{"compound": "ordered ZnSn0.5Ge0.5N2", "space_group": "Pc", "method": "PET-OMat-S (machine-learned potential)", "remark": "without LO-TO splitting", "top zone-centre optical mode [cm^-1]": 683}